{"compound": "Ag diffusion along the bcc Mo Σ5[001](310) STGB", "method": "DFT-PBEsol", "remark": "the same calculation in r2SCAN missed its lab check", "Ag interstitial(cy) migration barrier along [001] [eV]": 0.66, "Ag interstitial(cy) migration barrier along [1-30] [eV]": 0.83}